With r2SCAN+rVV10, we obtain for the 121Sb Mössbauer spectrum of YbCd2Sb2 (P-3m1) a Sb isomer shift relative to InSb of 0.96 mm/s, an eQV_zz(Sb) of -0.65 mm/s, an electric field gradient Vzz at Sb of 1.48 ×10²¹ V/m² and an EFG asymmetry parameter η at the Sb site of 0.00.
Calculations on Rb2AgGdCl6 (Fm-3m) with r2SCAN+rVV10 shifted to the HSE06 gap yield a threshold energy for direct absorption of 10 per micrometer of 6.47 eV, an α_dir(589 nm) of 0.00 per μm and an ideal PCE at 0.5 μm absorber thickness (direct transitions only) of 0.0 %.